First-principles data

formula  symmetry  system  method  remark  result  lab value
Pt2Al3  P-3m1  In substituting for Pt, 8.33% In  optB88-vdW  -  density of states within about 0.4 eV of the Fermi energy 0.188 states/eV per atom  -
VW2B2  P4/mbm  titanium at the vanadium position, 1 in 6  HISS  -  density of states within about 0.4 eV of the Fermi energy 0.287 states/eV per atom  -
B6P5Sb  Cm  neutral Sb-on-P antisite (site 4 of 5), 48-atom cell  evGW0@r²SCAN  -  calculated largest gap near EF 1.099 eV; calculated HOMO-LUMO energy gap ΔEHL 1.099 eV  -
MgCdHgTe3  Cm  (010) surface, 9.2 Å film  PBEsol  -  EA 3.9 eV  -
MoVS3Se  Pmm2  phosphorus at the sulfur position (site 2 of 3), 1 in 12  r2SCAN  -  density of states within about 0.4 eV of the Fermi energy 0.414 states/eV per atom  -
tetragonal PbTiO3  P4mm  Sc substituting for Pb, 1 in 8  AM05  doubtful: it includes the strain energy of another functional's geometry  substitution energy E_sub -3.5 eV  -
K2NiF4-type Ca2SiO4  I4/mmm  -  HSE06  -  unit-cell parameter a 3.569 Å; c 11.65 Å  a = 3.564, c = 11.66 Å (α_HP)
Ti4C2AsP  P-6m2  (11-20) face, 4.7 Å film  r²SCAN+SOC  doubtful  density of states within about 0.2 eV of the Fermi energy 0.425 states/eV per atom  -
Y2Rh3Si  R-3m  neutral yttrium antisite on the rhodium site, 24-atom cell  r2SCAN  -  average outward displacement of the defect's nearest neighbors 0.105 Å; maximum displacement of a host atom from its unrelaxed position 0.218 Å  -
Ti6Ga2C  P4/mmm  neutral C interstitial, 36-atom cell  LDA  -  density of states within about 0.4 eV of the Fermi energy 0.909 states/eV per atom  -
SrMg2InGe  I4mm  (100) face, 6.8 Å film  PBEsol  -  density of states within about 0.2 eV of the Fermi energy 0.452 states/eV per atom  -
Pd2Au2Al  I4/mmm  -  mBEEF  -  calculated Eg 0.0 eV  -
LaScNi2Ga2  P-3m1  neutral vacancy on the scandium sublattice, 24-atom cell, from the pure elements  MACE-MPA-0 (machine-learned potential)  -  energy of formation 2.5 eV  -
Ru2PdNiSiGe3  Cm  -  r2SCAN  -  average nearest-neighbor distance around Ge (CN = 6) 2.502 Å; average nearest-neighbor distance around Si (CN = 6) 2.465 Å  -
YScRhNi  F-43m  Ti substituting for Sc, 1 in 8  r2SCAN  -  substitution energy E_sub 0.7 eV  -
Ag2SbAlTe4  I-4  lead at the silver position (site 2 of 2), 1 in 10  PET-OMat-S (machine-learned potential)  -  substitution energy E_sub 0.4 eV  -
SnGe  Cm  phosphorus at the germanium position (next to 2 Ge and 2 Sn), 1 in 18  PBEsol  -  substitution energy E_sub 0.3 eV  -
FeCl3  P1  -  r2SCAN  -  max. atomic spin moment ms 3.795 μB  FeCl3 (R-3): ordered moment 4.3 μB (for Fe, 4.2 K)
InAl5N5P  Cm  neutral vacancy on the nitrogen sublattice (site 2 of 5), 36-atom cell, from the pure elements  PBEsol  -  energy of formation 4.5 eV  -
Bi4Si3O12  I-43d  -  HSE06  doubtful: it includes the strain energy of another functional's geometry  ΔHf -2.1 eV/atom  -
MoSTe  P-6m2  bismuth at the tellurium position, 1 in 8  HSE06+D3(BJ)  -  calculated HOMO-LUMO energy gap ΔEHL 0.000 eV  -
NaAg2Cl3  I4/mmm  (100) face, 5.8 Å film  PET-OMAD-S+D3(BJ) (machine-learned potential)  -  surface formation energy 0.6 J/m2  -
CaZnAs  C2/m  (110) surface, 11.6 Å film  HSE06  doubtful: it includes the strain energy of another functional's geometry  surface formation energy 1.0 J/m2  -
Fe2Co5Ni5  C2/m  -  PBEsol  -  density of states within about 0.4 eV of the Fermi energy 1.057 states/eV per atom; spin polarization near the Fermi level -55.35 %; max. atomic spin moment ms 2.647 μB  -
FePt2Ni6  C2/m  (001) face, 7.2 Å film  PBEsol+DMFT  -  largest local d moment surviving at long times in the paramagnet 2.692 μB; largest equal-time local magnetic moment of any d shell 2.870 μB  -
ZrPd2Al5  I4/mmm  (100) face, 10.2 Å film  HSE06  -  calculated Eg 0.0 eV  -
GaSe  -  chlorine at the selenium position in a sheet, 1 in 18  mBEEF  doubtful  work function φ 3.8 eV  -
Pb4S3Se  Cmmm  neutral selenium antisite on the sulfur site (site 2 of 2), 32-atom cell, from the pure elements  PBEsol  -  energy of formation 0.0 eV  -
RhCo3Al4  P4/mmm  -  PBEsol+SOC  -  density of states within about 0.4 eV of the Fermi energy 0.456 states/eV per atom  -
SnSi5C4Ge2  Pmm2  neutral Si vacancy (site 5 of 5), 48-atom cell  PBEsol  -  density of states within about 0.4 eV of the Fermi energy 0.107 states/eV per atom  -
RbPS3  Immm  neutral vacancy on the sulfur sublattice (3-fold site), 40-atom cell, from the pure elements  PET-OMat-S (machine-learned potential)  -  energy of formation 0.8 eV  -
Hf4FePt  P4/mcc  neutral vacancy on the platinum sublattice, 24-atom cell, from the pure elements  PBEsol  -  energy of formation 3.5 eV  -